First-principles data

With r2SCAN+U and HSE06, we obtain for WGa$_{2}$MnO$_{8}$ in Cmmm a static dielectric constant ε$_{0}$ of 49.7. With r²SCAN, we obtain for BiYO$_{2}$S in P3m1 a static dielectric constant ε$_{0}$ of 28.2. With r2SCAN and r2SCAN+rVV10, we obtain for PbMo$_{2}$O$_{11}$Se$_{2}$ in P$\bar{1}$ a static dielectric constant ε$_{0}$ of 17.9. With r²SCAN, we obtain for BaNdGaO4 in P212121 a static dielectric constant ε$_{0}$ of 18.4. Calculations on CaGaTaO5 in C2/c with r²SCAN yield a static dielectric constant ε$_{0}$ of 30.4. With r2SCAN and r2SCAN+rVV10, we obtain for PdTeI$_{2}$ in P$\bar{1}$ a static dielectric constant ε$_{0}$ of 37.7. With r2SCAN and r2SCAN+rVV10, we obtain for palladium(II) selenite (PdSeO$_{3}$) in C2/m a static dielectric constant ε$_{0}$ of 6.8. With r²SCAN, we obtain for divanadium pentoxide (V$_{2}$O$_{5}$) in C2/m a static dielectric constant ε$_{0}$ of 16.1. Measurements on V2O5 (Pmmn) find a static permittivity of 13.8. Calculations on SnCaF$_{6}$ in R$\bar{3}$ with r²SCAN yield a static dielectric constant ε$_{0}$ of 4.7. With r2SCAN+U and PBEsol+U, we obtain for V3S5 in P1 a static dielectric constant ε$_{0}$ of 37.3. With PBEsol+U, we obtain for RhLaSr$_{2}$O$_{6}$ in P2$_{1}$/c a static dielectric constant ε$_{0}$ of 30.8. With r²SCAN, we obtain for praseodymium zirconate (Pr$_{2}$Zr$_{2}$O$_{7}$) in Fd$\bar{3}$m a static dielectric constant ε$_{0}$ of 32.4.